compound, symmetry, case, theory, remark, γ_surf [J m-2]
orthorhombic Y2ThSiON4, Fmm2, (001) facet, DFT (r2SCAN), may be polar, 1.77
paracelsian (barium aluminosilicate), -, (201) facet, DFT (r2SCAN), -, 0.95
IrPd4Sb5, C2/c, (010) surface, DFT (r2SCAN), -, 0.74
cubic CuMg24Cd6GaS32, P-43m, (110) facet, DFT (r2SCAN), -, 0.63
molybdite (molybdenum(VI) oxide), -, (101) facet, r²SCAN+U, -, 0.24
Ba2CuSi3, P6/mmm, (10-11) surface, r²SCAN+rVV10, -, 1.07
HfTi2Al, Cmcm, (010) surface, DFT (r2SCAN), -, 2.05
RhCuAl2, Cmme, (111) surface, DFT (r2SCAN), -, 1.88